{"compound": "a-HfO2", "system": "reaction Hf-O + HBr → Hf-Br + H-O of one molecule with one Hf-O bond, at one 2.08 Å bond picked for a low product, with the attacked Hf bonded to 6 O, and the leaving O to 3 Hf at angles of 111° and 139° to the bond", "method": "r²SCAN+rVV10", "remark": "this method missed its lab check on reaction energies; a learned potential made the glass; other bonds change too; the search is unsure in glasses with a metal; the molecule falls apart with no barrier", "reaction Gibbs energy at 25 °C and 1 bar partial pressure of each gas [eV]": 0.40, "reaction Gibbs energy at 400 °C and 1 bar partial pressure of each gas [eV]": 1.02, "reaction Gibbs energy at 900 °C and 1 bar partial pressure of each gas [eV]": 1.83}
{"compound": "amorphous InGaZnO4", "system": "Ga atom (bonded to 4 O; 3.27 Å from the defect) at an O vacancy (charge 0; the missing O was bonded to 1 Ga and 2 Zn; nearest metals Zn at 1.6 Å, Ga at 1.7 Å, Zn at 1.8 Å, Zn at 2.7 Å and Zn at 3.3 Å)", "method": "r2SCAN", "remark": "not checked against measurements; a learned potential made the glass; with the core hole its sign may differ", "Ga 1s binding energy shift in the initial-state approximation, relative to the Ga mean in the pristine film [eV]": -0.10, "Ga 1s binding energy shift without final-state effects, relative to the same atom in the absence of the defect [eV]": 0.07}
{"compound": "reactant complex of the gas-phase abstraction Ru(chd)(CO)3 + Cl → Ru(cyclo[CH2CHCHCHCHCH])(CO)3 + HCl", "system": "doublet; chd: 1,3-cyclohexadiene", "method": "ωB97M-V//ωB97X-D3(BJ)", "remark": "not checked against measurements", "ΔH(298 K) relative to separated reactants [kJ mol⁻¹]": -143.7}
{"compound": "Ni3Si (trinickel silicide)", "space_group": "Pm-3m", "system": "intrinsic superlattice stacking fault (S-ISF) on (111), with a shift of 1/3[-1-12]", "method": "PBEsol on r²SCAN geometries", "remark": "the same calculation in r2SCAN missed its lab check", "fault energy per unit area [mJ/m²]": 421}
{"compound": "Mo_3 cluster on α-cristobalite SiO2(101) functionalized with Cl at 4.9 per nm²", "system": "lowest form found, unreacted with the surface", "method": "PBEsol", "remark": "the same calculation in r2SCAN+rVV10 missed its lab check; rests on an intact structure that is metastable against reacting with the surface; the flat form isn't level", "island binding energy per atom with respect to well-separated adatoms (> 0 if bound) [eV]": 2.63, "energy to remove one atom from the cluster as an isolated adatom [eV]": 3.25, "formation energy per atom relative to the bulk metal [eV]": 4.39, "cohesive energy per atom of the adsorbed cluster, including its bonding to the surface, vs. free atoms (positive = bound) [eV]": 2.73}
{"compound": "β-trisilicon tetranitride", "system": "Fe_i defect, charge 0, spin 1, about S6 symmetry, nucleus: Si with 4 N at 1.73 to 1.74 Å, 5.76 Å from the atom with the most spin, mean of 6 alike", "method": "PBEsol on HSE06 geometries", "atomic spin population (Voronoi partitioning) [electrons]": -0.001}
{"compound": "sinoite (disilicon dinitride oxide)", "system": "P_i diffusion, path: the lowest for long-range travel along one line, charge -1", "method": "r2SCAN", "remark": "a rival form or path lies close; not checked against measurements", "migration energy E_m at ΔV/V_0 = -1.5% (hydrostatic) [eV]": 1.430, "migration energy E_m at ΔV/V_0 = +1.5% (hydrostatic) [eV]": 1.567, "migration energy at +2% biaxial strain in the (001) plane [eV]": 1.776, "migration energy at -1% strain under uniaxial stress along [100] [eV]": 1.458, "migration energy at +1% strain under uniaxial stress along [100] [eV]": 1.526}
{"compound": "wurtzite Al0.67Sc0.33N with 2.08% Ti on the cation sublattice and 2.08% C on the anion sublattice", "system": "stress-free, one quasi-random Al31Sc16TiCN47 cell", "method": "PBEsol", "remark": "not checked against measurements", "lattice parameter a [Å]": 3.280, "c-axis lattice parameter [Å]": 4.955}
{"compound": "TiN(111), with a full layer of O in the places of the next N, after adsorbing 12.9 Cl per nm²", "system": "reaction HCl(g) → Cl(surface) + 1/2 H2(g), 0.93 nm² cell", "method": "r²SCAN+rVV10", "remark": "not checked against measurements; a rebuilt layer, which a real surface needn't reach", "mean energy change of the reaction on going from zero to this coverage [eV]": -0.43}
{"compound": "the reaction CCH2CHC* → CCHCHC* + H* on Ru(0001)", "method": "rev-vdW-DF2", "C-H bond length in the transition state (breaking bond) [Å]": 1.50, "magnitude of the imaginary vibrational wavenumber at the saddle point, slab kept rigid [cm⁻¹]": 788, "q_Bader(ads) at the TS [e]": -0.99, "zero-point vibrational energy correction to the forward reaction barrier [eV]": -0.14}
{"compound": "a-In–Ga–Zn–O with cation ratio In:Ga:Zn = 1:3:6", "system": "O atom (bonded to 1 In and 3 Zn; 3.21 Å from the defect) at interstitial H (charge -1; as a hydroxyl; nearest metals Ga at 2.3 Å, Zn at 2.4 Å, Zn at 2.7 Å, Zn at 2.8 Å and In at 3.0 Å)", "method": "LAK on r²SCAN geometries", "remark": "such values missed their lab check; a learned potential made the glass; metals trap two of the electrons, and in HSE06 such forms are almost never as stable as charge +1", "¹⁷O quadrupolar coupling constant C_Q [MHz]": -2.28}
{"compound": "surface-bound atomic nitrogen on molybdenum (110)", "system": "the most weakly bound atom of an adsorbed layer of 10.7 N atoms/nm² (6 per cell), with the others left on the surface, most stable site", "method": "rev-vdW-DF2", "h_N above the clean-surface top atomic plane [Å]": 0.07, "distance from the nitrogen atom to its nearest molybdenum neighbor [Å]": 1.91, "distance from N to its nearest N neighbor in the adlayer [Å]": 2.64, "net Bader charge of N [e]": -1.37}
{"compound": "two CsCl-type RuAl(110) crystals separated by 7 atomic planes of rock-salt TaN(111) with Ta termination", "system": "listed from the bottom up, matched at 8:12:8 surface cells, strained by up to 3%, each crystal's close-packed rows turned from the last one's by 7° then 7°", "method": "RPBE", "remark": "the same calculation in r2SCAN missed its lab check; an idealized interface", "work of adhesion between the TaN and the upper RuAl [J m-2]": 4.45}
{"compound": "hydrogen-terminated silicon (100)-(2×1) with one hydrogen atom at each end of every dimer", "system": "band of the Si-H stretch of SiH bonded to three Si (one mode per cell) at the reacting site before the step Si-H* + Si(nPr)(OMe)3 → Si-Si(nPr)(OMe)2* + MeOH, 1.2 nm² cell", "method": "PBEsol", "remark": "not checked against measurements; rough, from few k-points", "IR band intensity per simulation cell (sum over both field directions parallel to the surface) [km/mol]": 19}
{"compound": "a-In–Ga–Zn–O with cation ratio In:Ga:Zn = 3:1:2", "system": "O atom (bonded to 2 In and 1 Ga at 1.83 to 2.28 Å), defect-free, quenched sample 7", "method": "HSE06 on r²SCAN geometries", "remark": "such values missed their lab check; a learned potential made the glass", "¹⁷O quadrupolar coupling constant C_Q [MHz]": 5.01}
{"compound": "isolated neutral Nb–Os diatomic system", "system": "lowest electronic state found, spin-unrestricted", "method": "scalar-relativistic r²SCAN", "net number of unpaired electrons at 1.5 Å": 1, "net number of unpaired electrons at 1.6 Å": 1, "net number of unpaired electrons at 1.8 Å": 1}
{"compound": "interstitial H near the interface of Al2O3 on Si(001)", "system": "0.2 Å into the Si from interface 2, the lower (001) face of Si against Al2O3, bonded to 1 O at charge +1, bonded to 1 Si at charge -1", "method": "HISS", "remark": "one site in one model; the same calculation in HSE06 missed its lab check", "effective U for charge state 0 [eV]": -0.42}
{"compound": "amorphous In-Zn-O with In:Zn = 1:3", "system": "O atom (bonded to 1 In and 3 Zn; 2.56 Å from the defect) at an O vacancy holding one H (charge +1; as H on metal; the missing O was bonded to 1 In and 3 Zn; nearest metals In at 1.9 Å, Zn at 2.0 Å, Zn at 2.0 Å, Zn at 2.3 Å and Zn at 3.4 Å)", "method": "r2SCAN", "remark": "such values missed their lab check; a learned potential made the glass; includes a lasting rearrangement of the glass", "¹⁷O quadrupolar coupling constant C_Q [MHz]": -2.07, "asymmetry parameter η of the electric field gradient tensor": 0.81}
{"compound": "clean Si(001)-(2×1) with one C substituted at the closest like top-layer site that is not bonded to the reaction site", "system": "reaction SiH3CH3(g) → SiH2CH3* + H* (dissociative adsorption) at the two atoms of one dimer (bare Si and bare Si), 2.36 nm² cell", "method": "r²SCAN+rVV10", "R(Si-Si) in the transition-state geometry, new bond [Å]": 2.84, "d(H–Si) at the TS (bond formed) [Å]": 1.59, "R(Si-H) in the transition-state geometry, bond broken [Å]": 1.74, "lower bound on the imaginary mode frequency at the first-order saddle point [cm⁻¹]": 159}
{"compound": "isolated neutral Y–Re diatomic system", "system": "lowest electronic state found, relative to the separate atoms", "method": "scalar-relativistic LDA", "remark": "not checked against measurements; lacks spin-orbit coupling, which matters here", "energy relative to the separated atoms at R = 1.1 Å [eV]": 132.0, "energy relative to the separated atoms at R = 1.2 Å [eV]": 79.82, "energy relative to the separated atoms at R = 1.3 Å [eV]": 47.33, "energy relative to the separated atoms at R = 1.4 Å [eV]": 26.93, "energy relative to the separated atoms at R = 1.5 Å [eV]": 14.20, "energy relative to the separated atoms at R = 1.6 Å [eV]": 6.457}
{"compound": "initially bare RuAl(110), after adsorbing 12.0 Cl per nm²", "system": "1.00 nm² cell", "method": "r²SCAN+rVV10", "remark": "a rebuilt layer, which a real surface needn't reach; r2SCAN+rVV10's magnetism here may be an artefact", "mean Bader charge of lifted surface Al bonded to 4 Cl from the added atoms, before modification [e]": 1.72, "post-modification mean Bader charge, lifted surface Al bonded to 4 added Cl [e]": 2.47}
{"compound": "CH2N* → CH2* + N* on the Si-terminated tetragonal MoSi2(112) surface", "method": "harmonic transition-state theory on optB88-vdW//rev-vdW-DF2", "remark": "the same calculation in rev-vdW-DF2 missed its lab check on barriers; the surface itself rearranges", "log10 k_fwd (s⁻¹) at 200 °C": 4.4, "log10 k_fwd (s⁻¹) at 300 °C": 6.0, "log10 k_fwd (s⁻¹) at 400 °C": 7.1, "lg(k_rev/s⁻¹) at 300 °C, site-normalised, unit coverages": 0.8}
{"compound": "Rh adatom on the Al/Rh-terminated (211) surface of CsCl-type RhAl", "system": "ideal cut", "method": "RPBE", "remark": "the same calculation in r2SCAN missed its lab check on pure metals' adatoms; a lower path may exist; this ideal face wouldn't be stable in equilibrium", "migration energy perpendicular to [01-1] [eV]": 2.10, "Q_⊥ (E_f + E_m) for diffusion perpendicular to [01-1], stoichiometric crystal at 300 °C [eV]": 3.06}
{"compound": "alpha-Al2O3", "space_group": "R-3c", "system": "interstitial P", "method": "r²SCAN with HSE06 band edges", "remark": "a lower state may be missing; not converged with the cell's size; the host's gap may be too narrow", "(+/-) CTL above the VBM [eV]": 5.62, "(+/-) CTL below the CBM [eV]": 2.49, "(-/3-) CTL above the VBM [eV]": 7.07, "(-/3-) CTL below the CBM [eV]": 1.04}